Computed values

With r2SCAN, we obtain for B1 Fe1 Si2 W4 [I4/mcm, no. 140] a net moment of 0.28 μB/atom.
Calculations on orthorhombic SrSnO$_{3}$ [Pnma, no. 62] (gap: G0W0, wavelength: 589, thickness: 500) with r2SCAN+rVV10 yield a theoretical Kane energy of the transition across the least direct gap of 0.00 eV.
Calculations on Ta4WNi2Os [Pmma] with PBE yield an energy of formation of -0.29 eV/atom.
Calculations on La4Co3O10 [I4/mmm] with r2SCAN+U yield an energy of formation of -2.73 eV/atom.
Calculations on H2 Na1 Pd2 [R$\bar{3}$m, no. 166] with r2SCAN yield a density of H s states at the Fermi level of 0.050 per eV per atom of any kind.
With r2SCAN+U, we obtain for Mn1 O3 V1 [Cmcm, no. 63] a volume of 14.8 Å³/atom.
Calculations on O20 Ra7 Sr3 [Pmmm, no. 47] with HSE06 yield a theoretical least direct gap of 4.05 eV, a density of 7.13 g/cm³ and an energy above competing phases of 31 meV/atom.
Calculations on LiOH·4H$_{2}$O [Cm, no. 8] with r2SCAN+D4 yield a volume of 7.0 Å³/atom.
Calculations on Fe1 P1 Sc1 [Pnma, no. 62] with r2SCAN yield a volume of 14.4 Å³/atom.
Calculations on Tl5S2Cl [I4/mcm] with HSE06 yield a theoretical least direct gap of 0.54 eV.
With r2SCAN, we obtain for Cs1 Cu1 F4 [I4/mcm, no. 140] a largest atomic moment of 1.07 μB, a magnetisation of 0.00 T and a lead of parallel spins over the best other order of -273 meV per magnetic atom.
With r2SCAN+U, we obtain for F7 Fe1 Rb2 [I4/mmm, no. 139] a density of 3.72 g/cm³ and an energy above competing phases of 64 meV/atom.